the reaction Co(CH2CHCH2)(CO)3* + H* → Co(CO)3* + CH3CHCH2* on Al/Co-terminated CoAl(110) was studied in r2SCAN+rVV10//rev-vdW-DF2 (remark: this method puts whole depositions too far uphill; the slab's lower magnetic state isn't used), where its ΔE of reaction with adsorbates at infinite separation equals -3.01 eV.
the splitting of BrCl(g) into atomic bromine and atomic chlorine was studied in B2GP-PLYP-D3(BJ)//ωB97X-D3(BJ) (remark: not checked against measurements), where its energy required to break the bond at T = 0 K equals 2.05 eV.